Simulation summary

Within r2SCAN molecular dynamics, one impact of a neutral 35 eV Ar atom on a-Si₃N₄ with F and NH after structural rearrangement (incident along the normal, aimed at a point 0.1 Å from the middle of the widest gap between the top atoms, on a line that passes 0.24 Å from H 1.7 Å below the top and 0.37 Å from N 2.5 Å below the top, slab at 0 K) (remark: one trajectory, not a mean; a learned potential made the glass) is found to have a minimum over time of the distance from the projectile to the nearest F atom of 2.50 angstrom, a minimum over time of the distance from the projectile to the nearest H atom of 1.44 angstrom, a minimum over time of the distance from the projectile to the nearest N atom of 1.69 angstrom, a minimum over time of the distance from the projectile to the nearest Si atom of 2.25 angstrom, a highest single-atom silicon recoil energy in the target of 1.10 eV and a highest single-atom nitrogen recoil energy in the target of 12.39 eV.